DFT results

harmonic transition-state theory on r2SCAN+rVV10//rev-vdW-DF2 run on MoCl5* → MoCl4* + Cl* on Mo(110) precovered with 10.7 O/nm², 1.12 nm² surface supercell (remark: the same calculation in rev-vdW-DF2 missed its lab check on clean surfaces' barriers; the layer has a lower arrangement that the search missed; the layer rearranges into a higher form than its reference, and a lower one may exist; further bonds break past the saddle) finished: decadic logarithm of the reactive sticking coefficient at 300 °C in the absence of blocking by the layer = 0.0
harmonic transition-state theory on RPBE//rev-vdW-DF2 run on the reaction RuO2* → RuO* + O* on Ru(0001) precovered with 3.9 C per nm², 1.02 nm² cell (remark: the search may have missed a lower arrangement of the layer; any barrier to entering the layer is left out) finished: decadic logarithm of the reactive sticking coefficient at 300 °C in the absence of blocking by the layer = 0.0